- clean Si0.75Ge0.25(001)-(2×1), reaction SiH4(g) → SiH3* + H* (dissociative adsorption) at the two atoms of one dimer (bare Si and bare Si), 2.41 nm² supercell: r2SCAN+rVV10 (remark: one random arrangement of the alloy) transition-state interatomic distance of the Si–Si bond made in the reaction 2.79 Å, R(H-Si) in the transition-state geometry, new bond 1.61 Å, TS bond length of the Si–H bond that is cleaved 1.71 Å, lower bound on the size of the imaginary frequency along the reaction coordinate at the TS 173 cm⁻¹
- clean Si(001)-(2×1) under −1.5% biaxial strain, reaction Si2H6(g) → SiH3* + SiH3* (dissociative adsorption; the two halves go to facing atoms of two dimer rows) at whichever two nearby dimer atoms give the lowest path (bare Si and bare Si), 2.29 nm² supercell: r2SCAN+rVV10 Si-Si distance at the transition state (a bond that the reaction forms, shorter of two) 2.80 Å, Si-Si distance at the transition state (a bond that the reaction forms, longer of two) 3.25 Å, transition-state interatomic distance of the Si–Si bond broken in the reaction 2.45 Å, lower bound on the size of the imaginary frequency along the reaction coordinate at the TS 87 cm⁻¹